[r²SCAN] K3CuH4 (space group Pmmn): mean electron effective mass = 0.72 electron masses
[r2SCAN+rVV10] K2TlInBr6 (space group R3): mean electron effective mass = 0.65 electron masses
[r2SCAN+rVV10] C15H14O4S (space group P-1): mean electron effective mass = 25.00 electron masses
[r²SCAN] CaMgBe2H8 (space group P-3): mean electron effective mass = 0.92 electron masses
[r²SCAN] K2NiF4-type Ba2PbO4: mean electron effective mass = 0.48 electron masses
[r²SCAN] NaBa3TaO6 (space group R-3c): mean electron effective mass = 1.00 electron masses
[r2SCAN+rVV10] BaReCl6 (space group R-3): mean electron effective mass = 4.30 electron masses
[r²SCAN] Zr3O3N2 (space group Cm): mean electron effective mass = 0.97 electron masses
[r2SCAN+rVV10] Cs2LiHSe (space group Amm2): mean electron effective mass = 0.72 electron masses
[r2SCAN+rVV10] K2OsO2Br4 (space group I4/mmm): mean electron effective mass = 1.00 electron masses
[r2SCAN+rVV10] K2SeI6 (space group I4/m): mean electron effective mass = 0.62 electron masses
[r²SCAN] AgGaAl4S8 (space group P-42m): mean electron effective mass = 0.73 electron masses
[r2SCAN+rVV10] CH3O3 (space group P21/c): mean electron effective mass = 4.60 electron masses
[r2SCAN+rVV10] Te2SeO7 (space group Pmn21): mean electron effective mass = 1.40 electron masses
[r²SCAN] zircon-type LuAsO4: mean electron effective mass = 0.44 electron masses
[r2SCAN+rVV10] C12H16Cl2O3S (space group P-1): mean electron effective mass = 3.00 electron masses
[r²SCAN] NaTmMo2O8 (space group I-4): mean electron effective mass = 2.30 electron masses
[r2SCAN+rVV10] NaCa2ScCl8 (space group P2/m): mean electron effective mass = 15.00 electron masses
[r2SCAN+U+rVV10] NaMo6Br13 (space group P-1): mean electron effective mass = 17.00 electron masses
[r²SCAN] pyrochlore Sm2Zr2O7: mean electron effective mass = 0.82 electron masses
[r²SCAN] Rb2Ni2CoS4 (space group Fmmm): mean electron effective mass = 1.40 electron masses
[r²SCAN] Cs2LiNd(BO3)2 (space group Pbcm): mean electron effective mass = 1.50 electron masses
[r2SCAN+U+rVV10] Ni2(TeO3)Cl2 (space group P21/m): mean electron effective mass = 6.10 electron masses
[r2SCAN+rVV10] Tl4BiCl7 (space group C2/m): mean electron effective mass = 0.31 electron masses
[r2SCAN+rVV10] FrGdCdSe3 (space group Cmcm): mean electron effective mass = 29.00 electron masses
[r2SCAN+U] Ba2Sr6MnTi7O24 (space group Cmm2): mean electron effective mass = 1.90 electron masses
[r2SCAN+rVV10] C9H9CuNO2S (space group P-1): mean electron effective mass = 28.00 electron masses
[r2SCAN+rVV10] Cs2Tl3Br5 (space group C2/m): mean electron effective mass = 1.00 electron masses
[r2SCAN+U] BaCoRhO6 (space group P1): mean electron effective mass = 6.20 electron masses
[r2SCAN+rVV10] N2BrCl (space group C2/c): mean electron effective mass = 9.70 electron masses
[r2SCAN+U] TiV(PO4)2 (space group P1): mean electron effective mass = 33.00 electron masses
[r²SCAN] Cs3Y(PO4)2 (space group P21): mean electron effective mass = 0.52 electron masses